DFT results

| compound | symmetry | system | theory | remark | result |
|---|---|---|---|---|---|
| 6R-CaSi2 | R-3m | r2SCAN structure | PBEsol + Boltzmann transport with a constant mean free path | the same calculation in r2SCAN missed its lab check; so anisotropic that a polycrystal's value can lie far from the mean | ordinary Hall coefficient for B ∥ a and ω$_{cτ}$ ≪ 1 at 295 K (R$_{H}$ < 0 for electrons) 8.49 ×10⁻¹⁰ m³/C; low-field ordinary R$_{H}$ (295 K, H ∥ c) -14.1 ×10⁻¹⁰ m³/C; direction-averaged initial slope dρ_H/dB of the ordinary Hall resistivity at 295 K (negative if electron-like) 0.955 ×10⁻¹⁰ m³/C |
| Ni$_{3}$Te$_{2}$ | P2$_{1}$/m | r²SCAN geometry, b < a < c setting | PBEsol + Boltzmann transport with a constant mean free path | the same calculation in r2SCAN missed its lab check; a component's sign depends on the scattering that is assumed | direction-averaged initial slope dρ_H/dB of the ordinary Hall resistivity at 295 K (negative if electron-like) 0.719 ×10⁻¹⁰ m³/C |
| Ni$_{3}$Bi$_{2}$Se$_{2}$ | C2/m | DFT structure at the r2SCAN level, a axis longest and c shortest | PBEsol + Boltzmann transport with a constant relaxation time | the same calculation in r2SCAN missed its lab check on Hall coefficients for a constant mean free path | direction-averaged initial slope dρ_H/dB of the ordinary Hall resistivity at 295 K (negative if electron-like) 3.18 ×10⁻¹⁰ m³/C |
| RhSn$_{2}$ | I4/mcm | r2SCAN-relaxed structure | LAK + Boltzmann transport with a constant relaxation time | the same calculation in r2SCAN missed its lab check on Hall coefficients for a constant mean free path | ordinary Hall coefficient for B ∥ a and ω$_{cτ}$ ≪ 1 at 295 K (R$_{H}$ < 0 for electrons) 3.51 ×10⁻¹⁰ m³/C; low-field ordinary R$_{H}$ (295 K, H ∥ c) 0.543 ×10⁻¹⁰ m³/C; direction-averaged initial slope dρ_H/dB of the ordinary Hall resistivity at 295 K (negative if electron-like) 2.52 ×10⁻¹⁰ m³/C |
| Mo3Se4 | R-3 | r2SCAN structure | r2SCAN + Boltzmann transport with a constant mean free path | this method missed its lab check; the bands' parts of the mean Hall coefficient nearly cancel, so unequal scattering could change even its sign | ordinary Hall coefficient for B ∥ a and ω$_{cτ}$ ≪ 1 at 295 K (R$_{H}$ < 0 for electrons) 9.74 ×10⁻¹⁰ m³/C; low-field ordinary R$_{H}$ (295 K, H ∥ c) 20.2 ×10⁻¹⁰ m³/C; direction-averaged initial slope dρ_H/dB of the ordinary Hall resistivity at 295 K (negative if electron-like) 13.2 ×10⁻¹⁰ m³/C |
| La$_{2}$Te$_{5}$ | Cmcm | r2SCAN cell and atomic positions, with b > c > a | LAK + Boltzmann transport with a constant relaxation time | the same calculation in r2SCAN missed its lab check on Hall coefficients for a constant mean free path; without dispersion, so weakly bound layers or chains may lie too far apart; the mean Hall coefficient's sign depends on the scattering that is assumed; may not be converged; so anisotropic that a polycrystal's value can lie far from the mean; numerically unsure, as it hardly conducts in one direction | ordinary Hall coefficient for B ∥ a and ω$_{cτ}$ ≪ 1 at 295 K (R$_{H}$ < 0 for electrons) -4.78 ×10⁻¹⁰ m³/C; weak-field ordinary Hall coefficient at 295 K with the magnetic field along the b axis 1.01 ×10⁻¹⁰ m³/C; low-field ordinary R$_{H}$ (295 K, H ∥ c) -14.8 ×10⁻¹⁰ m³/C; direction-averaged initial slope dρ_H/dB of the ordinary Hall resistivity at 295 K (negative if electron-like) -6.20 ×10⁻¹⁰ m³/C |
| La$_{2}$Ni$_{5}$B$_{4}$ | C2/m | r2SCAN-relaxed structure, b < c < a | LAK + Boltzmann transport with a constant relaxation time | the same calculation in r2SCAN missed its lab check on Hall coefficients for a constant mean free path; so anisotropic that a polycrystal's value can lie far from the mean | direction-averaged initial slope dρ_H/dB of the ordinary Hall resistivity at 295 K (negative if electron-like) -0.698 ×10⁻¹⁰ m³/C |
| L12 Al3Lu | Pm-3m | r2SCAN structure | PBEsol + Boltzmann transport with a constant mean free path | the same calculation in r2SCAN missed its lab check | low-field Hall coefficient R$_{0}$ at T = 295 K -1.38 ×10⁻¹⁰ m³/C |
| CaPb$_{3}$ | Pm$\bar{3}$m | r2SCAN-relaxed structure | PBEsol + Boltzmann transport with a constant relaxation time | the same calculation in r2SCAN missed its lab check on Hall coefficients for a constant mean free path; the lattice has imaginary phonons at 295 K in one or more functionals | low-field Hall coefficient R$_{0}$ at T = 295 K -7.38 ×10⁻¹⁰ m³/C |
| NbPdSi | Pnma | r²SCAN geometry, b < a < c setting | r2SCAN+SOC + Boltzmann transport with a constant mean free path | the same calculation in r2SCAN missed its lab check | ordinary Hall coefficient for B ∥ a and ω$_{cτ}$ ≪ 1 at 295 K (R$_{H}$ < 0 for electrons) -2.44 ×10⁻¹⁰ m³/C; weak-field ordinary Hall coefficient at 295 K with the magnetic field along the b axis -4.01 ×10⁻¹⁰ m³/C; low-field ordinary R$_{H}$ (295 K, H ∥ c) -2.75 ×10⁻¹⁰ m³/C; direction-averaged initial slope dρ_H/dB of the ordinary Hall resistivity at 295 K (negative if electron-like) -3.07 ×10⁻¹⁰ m³/C |
| BaGa$_{2}$H$_{2}$ | P$\bar{3}$m1 | r2SCAN-relaxed structure | r2SCAN+SOC + Boltzmann transport with a constant mean free path | the same calculation in r2SCAN missed its lab check; its Fermi surface is small, so slight doping could change this greatly; the mean Hall coefficient's sign depends on the scattering that is assumed | ordinary Hall coefficient for B ∥ a and ω$_{cτ}$ ≪ 1 at 295 K (R$_{H}$ < 0 for electrons) -135 ×10⁻¹⁰ m³/C; low-field ordinary R$_{H}$ (295 K, H ∥ c) 72.7 ×10⁻¹⁰ m³/C; direction-averaged initial slope dρ_H/dB of the ordinary Hall resistivity at 295 K (negative if electron-like) -65.7 ×10⁻¹⁰ m³/C |
| Pt$_{2}$Ga | Pmma | r2SCAN-relaxed structure, b < c < a | LAK + Boltzmann transport with a constant relaxation time | the same calculation in r2SCAN missed its lab check on Hall coefficients for a constant mean free path | ordinary Hall coefficient for B ∥ a and ω$_{cτ}$ ≪ 1 at 295 K (R$_{H}$ < 0 for electrons) -26.1 ×10⁻¹⁰ m³/C; weak-field ordinary Hall coefficient at 295 K with the magnetic field along the b axis -29.0 ×10⁻¹⁰ m³/C; low-field ordinary R$_{H}$ (295 K, H ∥ c) 2.53 ×10⁻¹⁰ m³/C; direction-averaged initial slope dρ_H/dB of the ordinary Hall resistivity at 295 K (negative if electron-like) -17.5 ×10⁻¹⁰ m³/C |
| L12 NbRu$_{3}$ | Pm$\bar{3}$m | r2SCAN-relaxed structure | PBEsol + Boltzmann transport with a constant mean free path | the same calculation in r2SCAN missed its lab check | low-field Hall coefficient R$_{0}$ at T = 295 K 0.790 ×10⁻¹⁰ m³/C |
| CsCl-type ScZn | - | - | RPBE + Boltzmann transport with electron-phonon scattering | the same calculation in r2SCAN missed its lab check on Hall coefficients for a constant mean free path; may not be converged | low-field Hall coefficient R$_{0}$ at T = 295 K 0.042 ×10⁻¹⁰ m³/C |
| Zr$_{5}$Ir$_{3}$ | P6$_{3}$/mcm | r2SCAN-relaxed structure | PBEsol + Boltzmann transport with a constant mean free path | the same calculation in r2SCAN missed its lab check; so anisotropic that a polycrystal's value can lie far from the mean | ordinary Hall coefficient for B ∥ a and ω$_{cτ}$ ≪ 1 at 295 K (R$_{H}$ < 0 for electrons) 3.56 ×10⁻¹⁰ m³/C; low-field ordinary R$_{H}$ (295 K, H ∥ c) -15.1 ×10⁻¹⁰ m³/C; direction-averaged initial slope dρ_H/dB of the ordinary Hall resistivity at 295 K (negative if electron-like) -2.66 ×10⁻¹⁰ m³/C |
| antifluorite dirhodium phosphide | - | r2SCAN-relaxed structure | r2SCAN + Boltzmann transport with a constant mean free path | this method missed its lab check | low-field Hall coefficient R$_{0}$ at T = 295 K 2.45 ×10⁻¹⁰ m³/C |
| LaAuIn | P$\bar{6}$2m | r2SCAN-relaxed structure | LAK + Boltzmann transport with a constant relaxation time | the same calculation in r2SCAN missed its lab check on Hall coefficients for a constant mean free path; so anisotropic that a polycrystal's value can lie far from the mean | ordinary Hall coefficient for B ∥ a and ω$_{cτ}$ ≪ 1 at 295 K (R$_{H}$ < 0 for electrons) 5.81 ×10⁻¹⁰ m³/C; low-field ordinary R$_{H}$ (295 K, H ∥ c) 27.5 ×10⁻¹⁰ m³/C; direction-averaged initial slope dρ_H/dB of the ordinary Hall resistivity at 295 K (negative if electron-like) 13.0 ×10⁻¹⁰ m³/C |
| Al6Re | Cmcm | r2SCAN structure, axes b < a < c | r2SCAN + Boltzmann transport with a constant mean free path | this method missed its lab check; the mean Hall coefficient's sign depends on the scattering that is assumed; so anisotropic that a polycrystal's value can lie far from the mean | ordinary Hall coefficient for B ∥ a and ω$_{cτ}$ ≪ 1 at 295 K (R$_{H}$ < 0 for electrons) -0.639 ×10⁻¹⁰ m³/C; weak-field ordinary Hall coefficient at 295 K with the magnetic field along the b axis -2.40 ×10⁻¹⁰ m³/C; low-field ordinary R$_{H}$ (295 K, H ∥ c) 1.28 ×10⁻¹⁰ m³/C; direction-averaged initial slope dρ_H/dB of the ordinary Hall resistivity at 295 K (negative if electron-like) -0.587 ×10⁻¹⁰ m³/C |
| NaAlGe | P4/nmm | r2SCAN-relaxed structure | HSE06 + Boltzmann transport with a constant mean free path | the same calculation in r2SCAN missed its lab check; so anisotropic that a polycrystal's value can lie far from the mean | ordinary Hall coefficient for B ∥ a and ω$_{cτ}$ ≪ 1 at 295 K (R$_{H}$ < 0 for electrons) 329 ×10⁻¹⁰ m³/C; low-field ordinary R$_{H}$ (295 K, H ∥ c) -12.9 ×10⁻¹⁰ m³/C; direction-averaged initial slope dρ_H/dB of the ordinary Hall resistivity at 295 K (negative if electron-like) 215 ×10⁻¹⁰ m³/C |
| HfIrSn | P-62m | r2SCAN structure | r2SCAN+SOC + Boltzmann transport with a constant mean free path | the same calculation in r2SCAN missed its lab check; so anisotropic that a polycrystal's value can lie far from the mean; numerically unsure, as it hardly conducts in one direction | ordinary Hall coefficient for B ∥ a and ω$_{cτ}$ ≪ 1 at 295 K (R$_{H}$ < 0 for electrons) 21.2 ×10⁻¹⁰ m³/C; low-field ordinary R$_{H}$ (295 K, H ∥ c) 156 ×10⁻¹⁰ m³/C; direction-averaged initial slope dρ_H/dB of the ordinary Hall resistivity at 295 K (negative if electron-like) 66.3 ×10⁻¹⁰ m³/C |
| Os$_{2}$B$_{3}$ | P6$_{3}$/mmc | r2SCAN-relaxed structure | r2SCAN+SOC + Boltzmann transport with a constant relaxation time | the same calculation in r2SCAN missed its lab check on Hall coefficients for a constant mean free path | ordinary Hall coefficient for B ∥ a and ω$_{cτ}$ ≪ 1 at 295 K (R$_{H}$ < 0 for electrons) 4.29 ×10⁻¹⁰ m³/C; low-field ordinary R$_{H}$ (295 K, H ∥ c) -0.698 ×10⁻¹⁰ m³/C; direction-averaged initial slope dρ_H/dB of the ordinary Hall resistivity at 295 K (negative if electron-like) 2.62 ×10⁻¹⁰ m³/C |
| HfCuSi | Pnma | r²SCAN geometry, b < a < c setting | r2SCAN+SOC + Boltzmann transport with a constant relaxation time | the same calculation in r2SCAN missed its lab check on Hall coefficients for a constant mean free path | ordinary Hall coefficient for B ∥ a and ω$_{cτ}$ ≪ 1 at 295 K (R$_{H}$ < 0 for electrons) 3.75 ×10⁻¹⁰ m³/C; weak-field ordinary Hall coefficient at 295 K with the magnetic field along the b axis 3.83 ×10⁻¹⁰ m³/C; low-field ordinary R$_{H}$ (295 K, H ∥ c) 2.64 ×10⁻¹⁰ m³/C; direction-averaged initial slope dρ_H/dB of the ordinary Hall resistivity at 295 K (negative if electron-like) 3.41 ×10⁻¹⁰ m³/C |
| Rh$_{3}$Te$_{8}$ | R$\bar{3}$ | r2SCAN-relaxed structure | PBEsol + Boltzmann transport with a constant relaxation time | the same calculation in r2SCAN missed its lab check on Hall coefficients for a constant mean free path; without dispersion, so weakly bound layers or chains may lie too far apart; so anisotropic that a polycrystal's value can lie far from the mean | ordinary Hall coefficient for B ∥ a and ω$_{cτ}$ ≪ 1 at 295 K (R$_{H}$ < 0 for electrons) -12.5 ×10⁻¹⁰ m³/C; low-field ordinary R$_{H}$ (295 K, H ∥ c) -15.1 ×10⁻¹⁰ m³/C; direction-averaged initial slope dρ_H/dB of the ordinary Hall resistivity at 295 K (negative if electron-like) -13.4 ×10⁻¹⁰ m³/C |
| In$_{3}$S$_{4}$ | Fd$\bar{3}$m | r2SCAN-relaxed structure | r2SCAN + Boltzmann transport with a constant mean free path | this method missed its lab check | low-field Hall coefficient R$_{0}$ at T = 295 K -8.96 ×10⁻¹⁰ m³/C |
| anti-post-perovskite V$_{3}$PN | - | r2SCAN cell and atomic positions, with b > c > a | PBEsol + Boltzmann transport with a constant relaxation time | the same calculation in r2SCAN missed its lab check on Hall coefficients for a constant mean free path | ordinary Hall coefficient for B ∥ a and ω$_{cτ}$ ≪ 1 at 295 K (R$_{H}$ < 0 for electrons) -0.759 ×10⁻¹⁰ m³/C; weak-field ordinary Hall coefficient at 295 K with the magnetic field along the b axis -2.04 ×10⁻¹⁰ m³/C; low-field ordinary R$_{H}$ (295 K, H ∥ c) -3.77 ×10⁻¹⁰ m³/C; direction-averaged initial slope dρ_H/dB of the ordinary Hall resistivity at 295 K (negative if electron-like) -2.19 ×10⁻¹⁰ m³/C |
| HfRh$_{3}$B | Pm$\bar{3}$m | r2SCAN-relaxed structure | HSE06 + Boltzmann transport with a constant relaxation time | the same calculation in r2SCAN missed its lab check on Hall coefficients for a constant mean free path; its Fermi surface is small, so slight doping could change this greatly; it has a gap, or nearly one, in some functional, so may be no metal; the mean Hall coefficient's sign depends on the scattering that is assumed | low-field Hall coefficient R$_{0}$ at T = 295 K -347 ×10⁻¹⁰ m³/C |
| Pd$_{3}$Be | Cmcm | r2SCAN cell and atomic positions, with b > c > a | PBEsol + Boltzmann transport with a constant mean free path | the same calculation in r2SCAN missed its lab check | ordinary Hall coefficient for B ∥ a and ω$_{cτ}$ ≪ 1 at 295 K (R$_{H}$ < 0 for electrons) -1.62 ×10⁻¹⁰ m³/C; weak-field ordinary Hall coefficient at 295 K with the magnetic field along the b axis -2.27 ×10⁻¹⁰ m³/C; low-field ordinary R$_{H}$ (295 K, H ∥ c) -1.27 ×10⁻¹⁰ m³/C; direction-averaged initial slope dρ_H/dB of the ordinary Hall resistivity at 295 K (negative if electron-like) -1.72 ×10⁻¹⁰ m³/C |
| C49-titanium disilicide | - | r2SCAN cell and atomic positions, with b > c > a | r2SCAN + Boltzmann transport with a constant mean free path | this method missed its lab check; a component's sign depends on the scattering that is assumed; the bands' parts of the mean Hall coefficient nearly cancel, so unequal scattering could change even its sign; so anisotropic that a polycrystal's value can lie far from the mean | ordinary Hall coefficient for B ∥ a and ω$_{cτ}$ ≪ 1 at 295 K (R$_{H}$ < 0 for electrons) -8.47 ×10⁻¹⁰ m³/C; weak-field ordinary Hall coefficient at 295 K with the magnetic field along the b axis 0.409 ×10⁻¹⁰ m³/C; low-field ordinary R$_{H}$ (295 K, H ∥ c) -1.77 ×10⁻¹⁰ m³/C; direction-averaged initial slope dρ_H/dB of the ordinary Hall resistivity at 295 K (negative if electron-like) -3.28 ×10⁻¹⁰ m³/C |
| hexagonal Laves phase LaOs$_{2}$ | - | r2SCAN-relaxed structure | r2SCAN + Boltzmann transport with a constant mean free path | this method missed its lab check; a component's sign depends on the scattering that is assumed; the bands' parts of the mean Hall coefficient nearly cancel, so unequal scattering could change even its sign | ordinary Hall coefficient for B ∥ a and ω$_{cτ}$ ≪ 1 at 295 K (R$_{H}$ < 0 for electrons) -0.135 ×10⁻¹⁰ m³/C; low-field ordinary R$_{H}$ (295 K, H ∥ c) -0.902 ×10⁻¹⁰ m³/C; direction-averaged initial slope dρ_H/dB of the ordinary Hall resistivity at 295 K (negative if electron-like) -0.391 ×10⁻¹⁰ m³/C |
| Lu$_{3}$NiGa$_{5}$ | P$\bar{6}$2m | r2SCAN-relaxed structure | LAK + Boltzmann transport with a constant mean free path | the same calculation in r2SCAN missed its lab check; the mean Hall coefficient's sign depends on the scattering that is assumed | ordinary Hall coefficient for B ∥ a and ω$_{cτ}$ ≪ 1 at 295 K (R$_{H}$ < 0 for electrons) 0.485 ×10⁻¹⁰ m³/C; low-field ordinary R$_{H}$ (295 K, H ∥ c) -5.59 ×10⁻¹⁰ m³/C; direction-averaged initial slope dρ_H/dB of the ordinary Hall resistivity at 295 K (negative if electron-like) -1.54 ×10⁻¹⁰ m³/C |
| CrB-type HfAl | Cmcm | r2SCAN cell and atomic positions, with b > c > a | LAK + Boltzmann transport with a constant relaxation time | the same calculation in r2SCAN missed its lab check on Hall coefficients for a constant mean free path; so anisotropic that a polycrystal's value can lie far from the mean | ordinary Hall coefficient for B ∥ a and ω$_{cτ}$ ≪ 1 at 295 K (R$_{H}$ < 0 for electrons) 10.4 ×10⁻¹⁰ m³/C; weak-field ordinary Hall coefficient at 295 K with the magnetic field along the b axis 0.772 ×10⁻¹⁰ m³/C; low-field ordinary R$_{H}$ (295 K, H ∥ c) 0.993 ×10⁻¹⁰ m³/C; direction-averaged initial slope dρ_H/dB of the ordinary Hall resistivity at 295 K (negative if electron-like) 4.05 ×10⁻¹⁰ m³/C |
| BaNi$_{2}$Si$_{2}$ | Cmcm | r²SCAN geometry, b < a < c setting | HSE06 + Boltzmann transport with a constant relaxation time | the same calculation in r2SCAN missed its lab check on Hall coefficients for a constant mean free path; the mean Hall coefficient's sign depends on the scattering that is assumed | ordinary Hall coefficient for B ∥ a and ω$_{cτ}$ ≪ 1 at 295 K (R$_{H}$ < 0 for electrons) 1.83 ×10⁻¹⁰ m³/C; weak-field ordinary Hall coefficient at 295 K with the magnetic field along the b axis 7.80 ×10⁻¹⁰ m³/C; low-field ordinary R$_{H}$ (295 K, H ∥ c) -4.94 ×10⁻¹⁰ m³/C; direction-averaged initial slope dρ_H/dB of the ordinary Hall resistivity at 295 K (negative if electron-like) 1.56 ×10⁻¹⁰ m³/C |